Computed values

HSE06 run on TlRuBr6 (C2/m) finished: computed layer band gap = 1.47 eV
r2SCAN+rVV10 run on discandium trisulfide (No. 166) finished: computed layer band gap = 2.36 eV, computed layer least direct gap = 2.76 eV